orthorhombic Nb₃TaTi (No. 42) | mBEEF | DOS near E_F (about ±0.2 eV): 1.581 states/eV per atom
Co3Ni5 (Pmm2) | PBEsol | DOS near E_F (about ±0.2 eV): 1.239 states/eV per atom | degree of spin polarisation around E_F: -74.23 % | largest on-site spin moment: 1.716 μB
orthorhombic NiPdCo₂Pt₄ (No. 38) | r2SCAN | DOS near E_F (about ±0.2 eV): 0.924 states/eV per atom | degree of spin polarisation around E_F: -53.44 % | largest on-site spin moment: 2.285 μB
tetragonal Mg₄NaBa₃ (No. 123) | WC | DOS near E_F (about ±0.2 eV): 0.899 states/eV per atom
rhombohedral Ge₃Si₄C₃ (No. 160), [11-20] axis strained uniaxially by +4.5% | rMS-RPBEl | DOS near E_F (about ±0.2 eV): 0.102 states/eV per atom
AgTeS2 (Pmn21), +2% biaxial strain in the (010) plane | r²SCAN+SOC (remark: doubtful: the average over energy may be far from the value at the Fermi level itself, and can even change the other way) | DOS near E_F (about ±0.2 eV): 0.182 states/eV per atom
orthorhombic TiB₄ (No. 71) | PBEsol | DOS near E_F (about ±0.2 eV): 0.278 states/eV per atom
tetragonal RuMo₂Ti₂ (No. 139), [100] axis strained uniaxially by +2.4% | PBEsol | DOS near E_F (about ±0.2 eV): 0.494 states/eV per atom | strain energy per atom: 8.926 meV/atom | uniaxial tensile stress (negative in compression): 8.349 GPa
IrO2 (P42/mnm) | TM | DOS near E_F (about ±0.2 eV): 0.499 states/eV per atom
cubic MnMoVGe (No. 216) | SCAN (remark: not the ground state; doubtful) | DOS near E_F (about ±0.2 eV): 0.545 states/eV per atom | Fermi-surface average of v_F: 2.730 10⁵ m/s | degree of spin polarisation around E_F: -94.25 % | largest on-site spin moment: 2.555 μB
cubic Cu₆Hf₂C (No. 225) | LDA | DOS near E_F (about ±0.2 eV): 0.825 states/eV per atom
FeGaZn (Pmmm) | r2SCAN | DOS near E_F (about ±0.2 eV): 0.385 states/eV per atom | Fermi-surface average of v_F: 6.378 10⁵ m/s | degree of spin polarisation around E_F: -18.03 % | largest on-site spin moment: 2.233 μB
Pt2Mo-type Ni₂V, +1.5% shear, axes [010] and [100] | LDA | DOS near E_F (about ±0.2 eV): 0.812 states/eV per atom | Fermi-surface average of v_F: 3.679 10⁵ m/s | strain energy per atom: 1.152 meV/atom | tangential stress: 2.327 GPa
Nb2GaC MAX phase (P63/mmc) | r²SCAN+SOC | DOS near E_F (about ±0.2 eV): 0.422 states/eV per atom
B2 HfRu (Pm-3m), +3% uniaxial strain along [111], other dimensions held | BLYP | DOS near E_F (about ±0.2 eV): 0.285 states/eV per atom | Fermi-surface average of v_F: 5.742 10⁵ m/s | strain energy per atom: 11.90 meV/atom | uniaxial tensile stress (negative in compression): 6.989 GPa
rhombohedral Au₂Cu₂AgPd₃ (No. 160) | EV93 | DOS near E_F (about ±0.2 eV): 0.349 states/eV per atom
tetragonal Hf₂Si (No. 140), [100] axis strained uniaxially by +3% | SCAN | DOS near E_F (about ±0.2 eV): 0.388 states/eV per atom
cubic Cr (No. 225) | r²SCAN+rVV10 | DOS near E_F (about ±0.2 eV): 1.690 states/eV per atom | Fermi-surface average of v_F: 3.309 10⁵ m/s | total energy with respect to the body-centered cubic phase: 464.6 meV/atom
Pd7Al3 (C2/m) | PBEsol | DOS near E_F (about ±0.2 eV): 0.304 states/eV per atom | Hill shear modulus: 64.30 GPa | Hill Young's modulus E_H: 172.7 GPa | polycrystalline Poisson's ratio ν (Hill average): 0.343 | v_L (polycrystal): 5.277 km s⁻¹ | shear sound speed (polycrystalline): 2.580 km s⁻¹
CaC2-type YC₂, ε = +2% along [110], all other strain components zero | TM | DOS near E_F (about ±0.2 eV): 0.261 states/eV per atom | Fermi-surface average of v_F: 9.106 10⁵ m/s
tetragonal Ir₃ZrY₂ (No. 123), -1% (001) biaxial strain | BLYP (remark: doubtful) | DOS near E_F (about ±0.2 eV): 0.440 states/eV per atom
trigonal Ni₂Pd (No. 164) | PBEsol (remark: doubtful) | DOS near E_F (about ±0.2 eV): 1.678 states/eV per atom | largest on-site spin moment: 0.720 μB | magnetocrystalline anisotropy energy E_MCA (positive favors an easy axis): 0.097 meV/atom | magneto-crystalline anisotropy energy (MAE) per volume (positive values favour an easy axis): 1.291 MJ/m³
FeCu7 (I4/mmm) | PBEsol+SOC | DOS near E_F (about ±0.2 eV): 0.608 states/eV per atom | largest on-site spin moment: 2.642 μB | largest orbital moment magnitude on any atom: 0.076 μB
rutile RuO₂, biaxially strained by -3% in the (001) plane, cell otherwise fixed | PBEsol | DOS near E_F (about ±0.2 eV): 0.529 states/eV per atom | strain energy per atom: 37.69 meV/atom | ⟨σ_∥⟩ (tension positive): -20.41 GPa
orthorhombic PtRh₇ (No. 42) | LAK | DOS near E_F (about ±0.2 eV): 1.680 states/eV per atom
orthorhombic CuTa (No. 63) | HSE06 | DOS near E_F (about ±0.2 eV): 0.528 states/eV per atom | Fermi-surface average of v_F: 4.394 10⁵ m/s | Hill shear modulus: 47.40 GPa | Hill Young's modulus E_H: 130.2 GPa | polycrystalline Poisson's ratio ν (Hill average): 0.373 | v_L (polycrystal): 4.163 km s⁻¹
Zr2V2B3 (C2/m), +2% biaxial strain in the (010) plane, other dimensions held | PBEsol | DOS near E_F (about ±0.2 eV): 0.700 states/eV per atom | strain energy per atom: 10.68 meV/atom | ⟨σ_∥⟩ (tension positive): 6.206 GPa
orthorhombic Cd₂Sr₃O₅ (No. 71), keeping the Sr₃Cu₂O₅ lattice | PBEsol | DOS near E_F (about ±0.2 eV): 0.170 states/eV per atom
HgSnAs2 (Cm) | MS-B86bl | DOS near E_F (about ±0.2 eV): 0.215 states/eV per atom | Fermi-surface average of v_F: 4.234 10⁵ m/s
orthorhombic Sn₂PdBa (No. 63) | PBEsol | DOS near E_F (about ±0.2 eV): 0.533 states/eV per atom | Hill shear modulus: 27.24 GPa | Hill Young's modulus E_H: 71.12 GPa | polycrystalline Poisson's ratio ν (Hill average): 0.305 | v_L (polycrystal): 3.635 km s⁻¹ | shear sound speed (polycrystalline): 1.924 km s⁻¹
MnNi2Ga (P4/mmm) | HISS | DOS near E_F (about ±0.2 eV): 0.278 states/eV per atom | degree of spin polarisation around E_F: -10.18 % | largest on-site spin moment: 4.130 μB; vs experiment: MnNi2Ga (L2_1, Fm-3m): ordered moment = 2.74 μB (for Mn, extrapolated to 0 K by fit, polarised neutron scattering)
MgY2 (I4/mmm), +2.25% biaxial strain in the (100) plane | LDA | DOS near E_F (about ±0.2 eV): 1.480 states/eV per atom | Fermi-surface average of v_F: 2.113 10⁵ m/s | strain energy per atom: 6.016 meV/atom | ⟨σ_∥⟩ (tension positive): 1.367 GPa